RuRh2Co(110) [P4/mmm], 5.6 Å thin film | DFT (PBEsol) | density of states within about 0.2 eV of the Fermi level 1.663 states/eV per atom | spin polarisation near the Fermi level -25.70 % | largest spin moment on one atom 1.683 μB
NbRh [P4/mmm], copper substitutional on rhodium, 1 out of 16 | PET-OMat-S (machine-learned potential) | substitution energy 1.0 eV